crystal; symmetry; case; functional; remark; result
SnNi4Zr; F-43m, #216; -; HSE; doubtful: it includes the strain energy of another functional's geometry; E_form -0.3 eV/atom
NiPtIrTa; I-4m2, #119; -; r²SCAN; -; "basal-plane ρe-ph at 300 K 20.01 uOhm cm; phonon contribution to the c-axis resistivity at 300 K 11.06 uOhm cm; electron-phonon coupling parameter 0.283; electronic mean free path ℓ at 300 K 8.124 nm"
AlTa3C2; P6_3/mmc, #194; -; LDA; -; calculated band gap 0.0 eV
Zn3HgCdS5; R3m, #160; -; SG4; -; calculated min. direct gap 0.848 eV
InLa7; Fm-3m, #225; -; r²SCAN; -; average volume per atom 34 Å³ per atom
Rh4Ru2Sc3Zr3; I4/mmm, #139; -; HSE; without LO-TO splitting; highest-frequency Γ mode without LO–TO splitting 307 cm^-1
HgIn2LaSi; I4mm, #107; -; HISS; -; average volume per atom 25 Å³ per atom
B2 CoAl; Pm-3m; +2.4% shear strain between [110] and [001]; LDA; without LO-TO splitting; highest-frequency Γ mode without LO–TO splitting 370 cm^-1